With r2SCAN meta-GGA, we obtain for V5Rh6Zn in Immm, No. 71 a bulk resistivity times mean free path along the axis where the product is largest of 45.3 ×10⁻¹⁶ Ω m².
Calculations on Sc6FeGe2 in P-62m, No. 189 with r2SCAN meta-GGA yield a bulk resistivity times mean free path along the axis where the product is largest of 81.1 ×10⁻¹⁶ Ω m² and a transport spin polarisation of 0.0 %.
With r2SCAN meta-GGA, we obtain for Ca2YPt4Ge3 in P-4m2, No. 115 a bulk resistivity times mean free path along the axis where the product is largest of 29.7 ×10⁻¹⁶ Ω m².
Calculations on Mo3Ir5 in Amm2 with r2SCAN meta-GGA yield a bulk resistivity times mean free path along the axis where the product is largest of 13.1 ×10⁻¹⁶ Ω m².
With r2SCAN meta-GGA, we obtain for Y3CoSn in P21/m a bulk resistivity times mean free path along the axis where the product is largest of 71.6 ×10⁻¹⁶ Ω m² and a transport spin polarisation of 55 %.
With r2SCAN meta-GGA, we obtain for Y2Ru3 in Cmce, No. 64 a bulk resistivity times mean free path along the axis where the product is largest of 94.6 ×10⁻¹⁶ Ω m².
With r2SCAN+U, we obtain for AgMnF5 in P-1, No. 2 a bulk resistivity times mean free path along the axis where the product is largest of 209 ×10⁻¹⁶ Ω m² and a transport spin polarisation of 100 %.
With r2SCAN+rVV10, we obtain for La2MgBi5 in Cmmm, No. 65 a bulk resistivity times mean free path along the axis where the product is largest of 22.9 ×10⁻¹⁶ Ω m².
Calculations on AgTaNbS4 in P3m1, No. 156 with r2SCAN+rVV10 yield a bulk resistivity times mean free path along the axis where the product is largest of 657 ×10⁻¹⁶ Ω m².
With r2SCAN meta-GGA, we obtain for Mg2Pd3Cu3 in Pmmm, No. 47 a bulk resistivity times mean free path along the axis where the product is largest of 16.4 ×10⁻¹⁶ Ω m².
Calculations on VMnAlC in P-3m1, No. 164 with r2SCAN meta-GGA yield a bulk resistivity times mean free path along the axis where the product is largest of 35.8 ×10⁻¹⁶ Ω m² and a transport spin polarisation of -21 %.
With r2SCAN meta-GGA, we obtain for SrIn2Ga2 in I4/mmm, No. 139 a bulk resistivity times mean free path along the axis where the product is largest of 45.8 ×10⁻¹⁶ Ω m².
With r2SCAN meta-GGA, we obtain for Mg3VIr4 in P4/mmm, No. 123 a bulk resistivity times mean free path along the axis where the product is largest of 47.0 ×10⁻¹⁶ Ω m².
With r2SCAN meta-GGA, we obtain for Sc3Si2 in P4/mbm, No. 127 a bulk resistivity times mean free path along the axis where the product is largest of 26.2 ×10⁻¹⁶ Ω m² and a transport spin polarisation of 27 %.
Calculations on LaZrFe2Ge2C in Cm, No. 8 with r2SCAN meta-GGA yield a bulk resistivity times mean free path along the axis where the product is largest of 46.5 ×10⁻¹⁶ Ω m².
With r2SCAN meta-GGA, we obtain for Pd2GaAl4 in R-3m, No. 166 a bulk resistivity times mean free path along the axis where the product is largest of 16.4 ×10⁻¹⁶ Ω m².
With r2SCAN meta-GGA, we obtain for Hf3Fe4Al in P4/mmm, No. 123 a bulk resistivity times mean free path along the axis where the product is largest of 99.1 ×10⁻¹⁶ Ω m².
With r2SCAN meta-GGA, we obtain for HfZrSi in Fmmm a bulk resistivity times mean free path along the axis where the product is largest of 31.5 ×10⁻¹⁶ Ω m².
With r2SCAN meta-GGA, we obtain for SmNi2B2 in C2/c a bulk resistivity times mean free path along the axis where the product is largest of 24.0 ×10⁻¹⁶ Ω m².
Calculations on Sc5InGa4 in P4/mmm with r2SCAN meta-GGA yield a bulk resistivity times mean free path along the axis where the product is largest of 60.4 ×10⁻¹⁶ Ω m².
Calculations on Ti8Al4CN3 in P-3m1 with r2SCAN meta-GGA yield a bulk resistivity times mean free path along the axis where the product is largest of 30.3 ×10⁻¹⁶ Ω m².
With r2SCAN meta-GGA, we obtain for Sr2InSnO6 in P21/c, No. 14 a bulk resistivity times mean free path along the axis where the product is largest of 48.8 ×10⁻¹⁶ Ω m² and a transport spin polarisation of -100 %.
Calculations on YFe2AlC in Cmcm, No. 63 with r2SCAN meta-GGA yield a bulk resistivity times mean free path along the axis where the product is largest of 70.9 ×10⁻¹⁶ Ω m².
Calculations on V3Ru3Pt2 in Pmmm, No. 47 with r2SCAN meta-GGA yield a bulk resistivity times mean free path along the axis where the product is largest of 14.5 ×10⁻¹⁶ Ω m² and a transport spin polarisation of 8 %.
Calculations on Zn3Ga3Al2 in P-1 with r2SCAN meta-GGA yield a bulk resistivity times mean free path along the axis where the product is largest of 9.35 ×10⁻¹⁶ Ω m².
Calculations on La2MgNi3Ge4 in P-4m2 with r2SCAN meta-GGA yield a bulk resistivity times mean free path along the axis where the product is largest of 34.4 ×10⁻¹⁶ Ω m².
With r2SCAN meta-GGA, we obtain for Sr3Pd4Al7 in C2/m, No. 12 a bulk resistivity times mean free path along the axis where the product is largest of 30.4 ×10⁻¹⁶ Ω m².
Calculations on CaY2Ag6 in P6/mmm, No. 191 with r2SCAN meta-GGA yield a bulk resistivity times mean free path along the axis where the product is largest of 21.1 ×10⁻¹⁶ Ω m².
Calculations on Y3Cu2Zn in P4/mmm, No. 123 with r2SCAN meta-GGA yield a bulk resistivity times mean free path along the axis where the product is largest of 16.0 ×10⁻¹⁶ Ω m².
With r2SCAN meta-GGA, we obtain for Li2CrS3 in C2/c, No. 15 a bulk resistivity times mean free path along the axis where the product is largest of 127 ×10⁻¹⁶ Ω m² and a transport spin polarisation of 83 %.
With r2SCAN meta-GGA, we obtain for Zr4NiSi in P4/mcc, No. 124 a bulk resistivity times mean free path along the axis where the product is largest of 33.3 ×10⁻¹⁶ Ω m².
Calculations on YCoSn2 in Immm, No. 71 with r2SCAN meta-GGA yield a bulk resistivity times mean free path along the axis where the product is largest of 95.8 ×10⁻¹⁶ Ω m².